r2SCAN meta-GGA run on Ba₂Ir₃CuSb₄ (space group P4̄m2) finished: states at the Fermi level = 0.50 per eV per atom
r2SCAN meta-GGA run on CaZnGe (space group P6̄m2) finished: states at the Fermi level = 0.27 per eV per atom
r²SCAN+U run on Al2PuAmO6 (space group I-42m) finished: states at the Fermi level = 0.18 per eV per atom
r2SCAN meta-GGA run on Mn₃Rh (space group Immm) finished: states at the Fermi level = 0.54 per eV per atom
r2SCAN meta-GGA run on MgNi₉Ge₂ (space group P4/mmm) finished: states at the Fermi level = 0.64 per eV per atom
r2SCAN meta-GGA run on Fe₄Ni₃Pt₄ (space group Immm) finished: states at the Fermi level = 0.66 per eV per atom
r2SCAN meta-GGA run on Cu3CrTe3S (space group R3m) finished: states at the Fermi level = 0.27 per eV per atom
r2SCAN meta-GGA run on Sc₅Te₂ (space group Cmcm) finished: states at the Fermi level = 0.77 per eV per atom
r2SCAN meta-GGA run on ThCo₂GeC (space group Cmcm) finished: states at the Fermi level = 0.54 per eV per atom
r2SCAN meta-GGA run on Fe₂Pt₃Ag (space group P4/mmm) finished: states at the Fermi level = 0.66 per eV per atom
r2SCAN meta-GGA run on VCoRuIr (space group Pmmm) finished: states at the Fermi level = 0.88 per eV per atom
r2SCAN meta-GGA run on ScRu2Al (space group P4/mmm) finished: states at the Fermi level = 0.87 per eV per atom
r2SCAN meta-GGA run on Ti₅Ga₃ (space group I4/mcm) finished: states at the Fermi level = 0.47 per eV per atom
r²SCAN+rVV10 run on La4OsRhCl2 (space group P2/m) finished: states at the Fermi level = 0.40 per eV per atom
r2SCAN meta-GGA run on Pd₂AsTe (space group P2₁/c) finished: states at the Fermi level = 0.48 per eV per atom
r2SCAN meta-GGA run on Sc₃IrO (space group R3̄c) finished: states at the Fermi level = 0.90 per eV per atom
r2SCAN meta-GGA run on Ca₃Zn₈ (space group Immm) finished: states at the Fermi level = 0.51 per eV per atom
r²SCAN+rVV10 run on titanium ditelluride (TiTe₂) (space group P6₃mc) finished: states at the Fermi level = 0.45 per eV per atom
r2SCAN meta-GGA run on YCu₃Zn₂ (space group Cmmm) finished: states at the Fermi level = 0.53 per eV per atom
r2SCAN meta-GGA run on SrNiRuP₂ (space group I4̄m2) finished: states at the Fermi level = 0.56 per eV per atom
r2SCAN meta-GGA run on W₄Pt₅Cu (space group P4/mmm) finished: states at the Fermi level = 0.57 per eV per atom
r2SCAN meta-GGA run on MnAmOTe₂ (space group C2/m) finished: states at the Fermi level = 0.71 per eV per atom
r2SCAN meta-GGA run on HfV₂B₄ (space group Immm) finished: states at the Fermi level = 0.19 per eV per atom
r2SCAN meta-GGA run on BaMg₂Ni (space group Cmcm) finished: states at the Fermi level = 0.65 per eV per atom